PBEsol run on triclinic Rb₂Hg₃Sn₂S₈ in No. 2 finished: hole eff. mass (directional harmonic avg.) = 1.209 m₀, arithmetic mean of the Voigt and Reuss shear moduli = 7.36 GPa, Hill-averaged Young's modulus = 19.34 GPa, max. Γ phonon freq. (computed cell) = 342.7 cm⁻¹, ν_VRH = 0.314, longitudinal wave speed cL in a polycrystal = 2.328 km s⁻¹
r2SCAN+D3(BJ) run on monoclinic ordered HfS₁.₇₅Se₀.₂₅ in No. 8, nanosheet, 1 layer finished: hole eff. mass (directional harmonic avg.) = 0.258 m₀